NaLi<sub>2</sub>AlF<sub>6</sub> [R3, no. 146] / r2SCAN / electron density of states mass 0.63 m_e / effective density of conduction states at 300 K 1.3e+19 per cm³ / distance to the next conduction band 4.25 eV / hole mass 30 m_e / hole density of states mass 42 m_e / effective density of valence states at 300 K 6.7e+21 per cm³
YPt<sub>3</sub>Ga<sub>4</sub> [P4/mmm, no. 123] / r2SCAN / wavelength (dip in reflectance) 420 nm / reflectance (dip in reflectance) 36 %
Mn<sub>2</sub>Pd<sub>4</sub>GaSb [R-3m, no. 166] / r2SCAN / log moment slope with log volume 0.30 / hydrostatic bulk modulus 135 GPa
LaY<sub>2</sub>TaO<sub>7</sub> [Cmcm, no. 63] / r2SCAN / distance to the next valence band 0.12 eV
Ba<sub>2</sub>AuZn<sub>3</sub>Al<sub>4</sub> [P-4m2, no. 115] / r2SCAN / width of hyperbolic range 0.00 eV / mean interband ε2 from 800 to 2500 nm 26
RhBi<sub>3</sub> [Pnma, no. 62] / r2SCAN+rVV10 / plasma frequency 3.42 eV / rms Fermi velocity 4.83 ×10⁵ m/s / resistivity times mean free path 21.4 ×10⁻¹⁶ Ω m² / lowest plasma frequency 2.81 eV / highest plasma frequency 4.22 eV / resistivity times mean free path along best axis 14.9 ×10⁻¹⁶ Ω m²
Y<sub>2</sub>Co<sub>2</sub>Sn [C2/c, no. 15] / HSE06 / theoretical band gap 0.0 eV
YSc<sub>2</sub>Rh [Pnma, no. 62] / r2SCAN / site moments (Y) 0.04 μB / site moments (Sc) 0.08 μB